Cs3RbK2Sb2 in P3m1, Ba substituting for K (site 1 of 2), 1 in 8; r2SCAN; length of lattice vector a 6.219 Å; c-axis length 11.99 Å; avg. dopant–NN distance (3 neighbors) 3.530 Å; lattice volume change on a per-atom basis 0.324 %